Simulation summary

compound	symmetry	system	functional	remark	E$_{bind}$ (> 0 attractive, < 0 repulsive) [eV]
hexagonal ruthenium	P6$_{3}$/mmc	Mo_Ru-H_i pair, 1.99 Å pair in a 96-site cell, 4 host atoms common to both first shells, H–Ru coordination number 5	PBEsol on rescaled r2SCAN geometries	not checked against measurements	0.044